Calculated properties

formula; space group; method; remark; E_mix (ref. CuCoAl and TaCoAl, both P-62m) [meV/atom]
Al3 Co3 Cu2 Ta1; Amm2, orthorhombic; revTPSS; doubtful: it includes the strain energy of another functional's geometry; 28.88